Computed values

formula  case  theory  effective coordination number of Ga  mean interatomic distance from Ga to its bonded neighbors [Å]  effective coordination number of Ca  mean interatomic distance from Ca to its bonded neighbors [Å]  effective coordination number of Ti  mean interatomic distance from Ti to its bonded neighbors [Å]
wurtzite GaN with Ca on 4.17% of the cation sites and Ti on 4.17% of the cation sites  stress-free, one quasi-random Ga44Ca2Ti2N48 cell  r2SCAN+rVV10  4.0  1.948  4.0  2.237  4.0  1.926